Calculated properties

## B4Co2FePd (space group #2)
PET-OMat-S (machine-learned potential) results
volume: 8.5 Å³/atom

## AgLa2Si (space group #11)
PET-MAD-S 1.6 (machine-learned potential) results
shear modulus (Hill average): 18.66 GPa
Young's modulus (Hill average): 50.59 GPa
Poisson's ratio (Hill average): 0.356
longitudinal speed of sound in a polycrystal: 3.652 km/s
transverse speed of sound in a polycrystal: 1.728 km/s
elastic Debye temperature: 191.8 K

## Y2Pt5Cu5 (space group Pmmm), neutral H interstitial, 24-atom cell
r2SCAN results
density of states within about 0.4 eV of the Fermi level: 0.342 states/eV per atom

## HfN2OZr (space group #107)
r2SCAN results
remark: doubtful
mean electron mass: 0.36 m_e

## SrZn5 (space group P6/mmm), K substituting for Sr, 1 in 6
r2SCAN results
density of states within about 0.4 eV of the Fermi level: 0.366 states/eV per atom

## Ni2YZn3 (space group #191)
PBEsol results
density of states within about 0.4 eV of the Fermi level: 0.595 states/eV per atom

## Mg2MnNi3 (space group #194)
r2SCAN results
remark: without LO-TO splitting
top optical phonon: 327 cm-1

## Nb4Pd5 (space group I4/mmm), neutral Pd vacancy (next to 4 Nb and 8 Pd), 27-atom cell, Pd-rich
PBEsol results
defect formation energy: 2.22 eV

## (10-10)-oriented Al3NiTi2 surface (space group #194), 8.8 Å film
HSE12s results
density of states within about 0.2 eV of the Fermi level: 0.373 states/eV per atom
spin polarisation near the Fermi level: -26.35 %
largest spin moment on one atom: 1.188 μB

## AsP (space group P3m1), neutral O interstitial, 36-atom cell, As-rich
SevenNet-l3i5 (machine-learned potential) results
remark: doubtful: it includes the strain energy of another functional's geometry
defect formation energy: -0.11 eV

## B2 AlRu, copper at the aluminum position (Cu_Al), 1 in 16
LDA results
density of states within about 0.4 eV of the Fermi level: 0.816 states/eV per atom

## CuV9 (space group #65)
HSE06 results
density of states within about 0.2 eV of the Fermi level: 0.939 states/eV per atom